Calculated properties

amorphous InZnO_x (In/Zn = 1/1), O atom (bonded to 4 In; 3.10 Å from the defect) at an O vacancy (charge +2; the missing O was bonded to 2 In and 1 Zn; nearest metals In at 2.0 Å, In at 2.1 Å, Zn at 2.8 Å, Zn at 3.3 Å and Zn at 3.5 Å) by LAK on r2SCAN geometries (remark: such values missed their lab check; a learned potential made the glass) → ¹⁷O quadrupole coupling C_Q (eQV_zz/h) -0.80 MHz
electron-impact ion-pair formation from gas-phase NiF(OH) yielding NiF⁺ and OH⁻ by CCSD(T)//ωB97X-D3(BJ) (remark: not checked against measurements) → thermochemical onset at 0 K 11.67 eV
copper (Cu) [Fm-3m], pair of Cl atoms, each substituting for Cu,, cell with 108 lattice sites, actual separation 3.19 Å, nominal site separation 3.57 Å, 4 mutual host neighbours by DFT-r2SCAN → relaxation volume difference ΔΩ_rel (pair minus sum of isolated defects) 0.5 Å^3, greatest distance moved by a host atom 0.19 Å, Bader charge on Cl -0.62 e, shortest Cl-Cu interatomic distance, lower of 2 distinct values 2.46 Å, nearest-neighbor Cl–Cu distance (larger of 2 distinct values) 2.62 Å, smallest of the 2 distinct Cl off-site displacements 0.06 Å
interstitial H in amorphous In-Ga-Zn oxide (In:Ga:Zn = 1:1:2), charge +1, as a hydroxyl whose O is bonded to Ga at 1.85 Å, In at 2.16 Å, with the next O 1.8 Å from H by DFT-r2SCAN (remark: a learned potential made the glass; this method's wavenumbers just missed their lab check) → harmonic wavenumber of the O–H stretching mode 3212 cm⁻¹, O-H bond length 0.991 Å, Bader charge on H 0.64 e
gas-phase reaction Ge(SMe)4 → Ge(SMe)3 + SMe by a collision-limit estimate on ωB97M(2)//PBE0-D3(BJ) (remark: not checked against measurements) → log10 k∞ (s⁻¹), upper bound, 200 °C -14.3, log10 k∞ (s⁻¹), upper bound, 300 °C -8.3, log10 k∞ (s⁻¹), upper bound, 400 °C -4.1
the aqueous cleavage of the Si-O bond of Si(OH)3-OSn(OH)3 (a cluster model of a silicate of Sn) by water, 3 further explicit waters, in pure water, associative path by ωB97M-V/C-PCM//B3LYP-D4 (remark: this method missed its lab check; includes the metal's uptake of water; the metal may hold too few waters; forms with a further bridge, which can be much lower, were left out) → free energy of the pre-reaction complex with respect to the isolated reactants at 25 °C -49.5 kJ mol⁻¹, Gibbs free energy of the first transition state (Si-O bond formation and H transfer) relative to the separated reactants at 25 °C 17.7 kJ mol⁻¹, Gibbs free energy of the intermediate (adduct) relative to the separated reactants at 25 °C -4.4 kJ mol⁻¹, ΔG(isolated reactants → transition state 2) for cleavage of the Si–O bond at 25 °C 4.7 kJ mol⁻¹, Gibbs free energy change from the separated reactants to the product complex at 25 °C -33.6 kJ mol⁻¹
P42/nmc tetragonal ZrO2, Mg on 6.25% of cation sites, compensating O vacancies on 3.12% of O sites, stress-free, Zr30Mg2O62 SQS supercell, one configuration by r2SCAN+rVV10 → effective coordination number of Mg 5.0, mean bond length at Mg sites 2.073 Å, effective coordination number of Zr 6.7, mean bond length at Zr sites 2.152 Å, effective coordination number of O 3.4, mean bond length at O sites 2.149 Å
hydrogenated amorphous silicon carbonitride (SiCN:H) with 21% H (modelled as Si46N32C26H28), one Kr atom by PBE0-D3(BJ) on r2SCAN+rVV10 geometries (remark: not checked against measurements; the glass is a bond-switching model; in some cells counted from a lower form of the glass) → diffusion energy barrier ΔE_diff (top of the easiest pathway through the glass, with the lowest-energy site as zero), median value for 5 cells 2.96 eV
anatase titanium dioxide [I41/amd], Mg at the Ti position paired with N at the O position, charge-state-specific ground-state geometry by DD-r2SCAN (remark: the supercell may bias an open shell's anisotropy; not checked against measurements) → P_min (q = 0), lowest principal value of the elastic dipole tensor Pij (P > 0 for expansion) 11.7 eV, middle principal value of the elastic dipole tensor Pij at q = 0 (positive = expands the crystal) 13.7 eV, highest principal component of the elastic dipole tensor, P_max (charge state 0, positive for expansion of the host) 22.3 eV
gaseous AlCl2(OEt), name: dichloro(ethoxo)aluminium by PBE0-D3(BJ)//ωB97X-D3(BJ) (remark: not checked against measurements) → IE_v 10.59 eV, adiabatic IP 9.80 eV, adiabatic electron affinity 1.02 eV, vertical detachment energy (VDE) of the anion 2.41 eV
amorphous InGaO_x (In/Ga = 3/1), O atom (bonded to 3 In; 2.81 Å from the defect) at interstitial H (charge -1; as H on metal; nearest metals In at 1.8 Å, In at 1.9 Å, Ga at 2.8 Å, Ga at 3.2 Å and In at 3.5 Å) by LAK on r2SCAN geometries (remark: such values missed their lab check; a learned potential made the glass; usually not the lowest form at this charge) → ¹⁷O quadrupole coupling C_Q (eQV_zz/h) 5.01 MHz
Cl substituting for O in a stack of monoclinic HfO2(010) sandwiched between W(110) electrodes with 5.6 extra O atoms/nm², mixed Hf/W site (2 Hf, 2 W), 2.1 Å from the electrode's outermost plane at interface 1, 9.4×10¹³ cm⁻² by LAK (remark: one site in one model; the defect moves or rebonds away from this site; includes another atom's leaving its site; includes a wider rearrangement of the stack; only its sign was checked against measurements) → change in electron barrier height, ΔΦB,n (positive = higher EWF) -0.27 eV